Q: What does harmonic transition-state theory on optB88-vdW//rev-vdW-DF2 give for the reaction (Cp)* → cyclo[CCHCHCHCH]* + H* on Al/Ni-terminated NiAl(110) precovered with 12.8 Al per nm² (0.94 nm² cell) (remark: the same calculation in rev-vdW-DF2 missed its lab check on clean surfaces' barriers; the surface itself rearranges)?
A: The log10 kf(200 °C) in s⁻¹ is -2.5, the log10 kf(300 °C) in s⁻¹ is 0.1 and the log10 kf(400 °C) in s⁻¹ is 2.0.